{"formula": "Mg2AuAg", "sg": "P4/mmm", "xc": "DFT (PBEsol)", "in-plane ρ0 × λ (⊥ c) [10⁻¹⁶ Ω m²]": 9.514, "ρλ product along [001] [10⁻¹⁶ Ω m²]": 9.261, "Poisson's ratio (Voigt–Reuss–Hill average)": 0.328, "polycrystalline longitudinal sound velocity [km s⁻¹]": 3.880, "polycrystalline shear wave velocity [km s⁻¹]": 1.965, "Debye temperature (elastic) [K]": 252.9}
{"formula": "La2HfZn3In6", "sg": "C2/m, monoclinic", "xc": "WC", "near-Fermi-level density of states (DOS, window half-width ≈ 0.4 eV) [states/eV per atom]": 0.456}
{"formula": "BaRuAs2", "sg": "R-3m, rhombohedral", "xc": "SevenNet-0 (machine-learned potential)", "remark": "doubtful: it relaxed to a cell whose proportions differ from the given one's by over 8%; without LO-TO splitting", "highest phonon wavenumber at q = 0 (without LO–TO splitting) [cm-1]": 166}
{"formula": "Ti4AlC2Se", "sg": "P-6m2, hexagonal", "xc": "SevenNet-l3i5 (machine-learned potential)", "single-crystal elastic constant C44 [GPa]": 72.17, "Poisson's ratio (Voigt–Reuss–Hill average)": 0.270, "polycrystalline longitudinal sound velocity [km s⁻¹]": 6.982, "polycrystalline shear wave velocity [km s⁻¹]": 3.922, "Debye temperature (elastic) [K]": 540.5}
{"formula": "Hf2GaAs3", "sg": "P-4m2, tetragonal", "xc": "DFT (PBEsol)", "ρ(300 K) [micro-ohm cm]": 27.6}
{"formula": "InGaTlSb3", "sg": "Cc, monoclinic", "xc": "HISS", "remark": "doubtful: the result may have an error that comes from the set-up or the analysis", "calculated lowest direct band-gap energy E_dir [eV]": 0.278}
{"formula": "SrPdO3", "sg": "C2/m, monoclinic", "xc": "DFT (PBEsol)", "cell volume per atom [Å³ per atom]": 13.3}
{"formula": "Sc2ZrIn", "sg": "P4/mmm, tetragonal", "xc": "LAK", "near-Fermi-level density of states (DOS, window half-width ≈ 0.4 eV) [states/eV per atom]": 0.836}
{"formula": "Zr2CoAs4", "sg": "P-4m2, tetragonal", "xc": "HSE12s+SOC", "cell volume per atom [Å³ per atom]": 17.6}
{"formula": "ordered Li2S0.5Se0.5", "sg": "P4/mmm, tetragonal", "xc": "PET-MAD-S 1.6 (machine-learned potential)", "remark": "without LO-TO splitting", "highest phonon wavenumber at q = 0 (without LO–TO splitting) [cm-1]": 479}
{"formula": "Na2SnSTe2", "sg": "P3m1, trigonal", "case": "lattice parameters set to Ag2SnSTe2 values", "xc": "hybrid DFT (HSE06)", "remark": "without LO-TO splitting", "highest phonon wavenumber at q = 0 (without LO–TO splitting) [cm-1]": 249}
{"formula": "TaVCN", "sg": "P63mc, hexagonal", "xc": "hybrid DFT (HSE06)", "cell volume per atom [Å³ per atom]": 9.9}
{"formula": "Al3AsSb2", "sg": "I-4m2, tetragonal", "case": "biaxial ε∥ = -2.4%, (001) plane", "xc": "DFT (r2SCAN)", "lattice parameter a [angstrom]": 4.154, "lattice parameter c [angstrom]": 18.43, "theoretical density [g/cm³]": 4.171, "avg. NN distance rNN [angstrom]": 2.562, "minimum first-shell coordination distance d_min of Sb [angstrom]": 2.629, "longest Sb–neighbour distance in the first coordination sphere [angstrom]": 2.631}
{"formula": "Be3CdZn3Se7", "sg": "R3m, rhombohedral", "xc": "HISS", "calculated VBM–CBM gap [eV]": 2.70}
{"formula": "MgOCl", "sg": "C2/m, monoclinic", "xc": "r2SCAN+rVV10", "remark": "doubtful", "harmonic mean of the directional hole effective masses [m0]": 1.613}
{"formula": "ordered Sc0.75Al0.25N", "sg": "Amm2, orthorhombic", "xc": "DFT (PBEsol)", "cell volume per atom [Å³ per atom]": 13.6}
{"formula": "Hf2ZrSe2Te4", "sg": "P3m1, trigonal", "case": "ε_[11-20] = +1.6%, uniaxial", "xc": "DFT (r2SCAN)", "near-Fermi-level density of states (DOS, window half-width ≈ 0.2 eV) [states/eV per atom]": 0.139}
{"formula": "CuGaSeS", "sg": "Cc", "xc": "DFT (LDA)", "cell volume per atom [Å³ per atom]": 19.5}
{"formula": "Nb2Se", "sg": "P4/nmm, tetragonal", "xc": "rev-vdW-DF2", "single-crystal elastic constant C33 [GPa]": 75.11, "single-crystal elastic constant C44 [GPa]": 24.14, "Poisson's ratio (Voigt–Reuss–Hill average)": 0.267}
{"formula": "Ga2Al3As4Bi", "sg": "R3m", "xc": "GFN1-xTB (tight binding)", "cell volume per atom [Å³ per atom]": 25.5}
{"formula": "MgCdZnTeSe2", "sg": "C2, monoclinic", "xc": "hybrid DFT (HSE06)", "polycrystalline longitudinal sound velocity [km s⁻¹]": 3.906, "polycrystalline shear wave velocity [km s⁻¹]": 1.964, "Debye temperature (elastic) [K]": 215.7}
{"formula": "L12 FePd3", "case": "under 2.5 GPa pressure", "xc": "DFT (PBEsol)", "remark": "without LO-TO splitting", "highest phonon wavenumber at q = 0 (without LO–TO splitting) [cm-1]": 232}
{"formula": "YNiAuZn", "sg": "R3m, rhombohedral", "xc": "SevenNet-l3i5 (machine-learned potential)", "Voigt–Reuss–Hill shear modulus [GPa]": 29.34, "Young's modulus (Voigt–Reuss–Hill average) [GPa]": 79.54, "single-crystal elastic constant C11 [GPa]": 148.2, "single-crystal elastic constant C12 [GPa]": 94.47, "single-crystal elastic constant C13 [GPa]": 70.76, "single-crystal elastic constant C33 [GPa]": 96.19}
{"formula": "NaRuF6", "sg": "R-3, rhombohedral", "xc": "r2SCAN+SOC", "calculated VBM–CBM gap [eV]": 2.01}